Calculated properties

* ZrPtGe [F-43m]: PET-OMat-S+D3(BJ) (machine-learned potential) formation energy -1.00 eV/atom
* Mg14AlGa [Amm2]: PBE+D3(BJ)-ATM (remark: doubtful: it includes the strain energy of another functional's geometry) formation energy -0.01 eV/atom
* Nb2WRuO8 [Pmmm]: PBEsol formation energy -2.10 eV/atom
* polar orthorhombic ZrO2: LDA (remark: doubtful: it includes the strain energy of another functional's geometry) formation energy -3.82 eV/atom [observed: ZrO2 (monoclinic, P21/c): formation enthalpy -1100 kJ/mol (298 K)]